Calculated properties

Crystal & Symmetry & System & Method & QTAIM atomic charge of Zr in the ground state [e] & Defect-induced change in the Bader charge on zirconium [e] \\
\hline
monoclinic ZrO2 & P21/c & C on O's site next to C on O's site, charge +2, on the O site with 3 Zr at 2.05 to 2.16 Å, atom: Zr with 5 O at 2.04 to 2.14 Å and 2 C at 2.36 to 2.38 Å, 2.4 Å from the defect & DFT (r2SCAN) & 2.56 & -0.10 \\